Calculated properties

Crystal	Space group	Method	Volume per atom [Å3/atom]
CuRuTi2	P4/mmm, #123	r²SCAN	14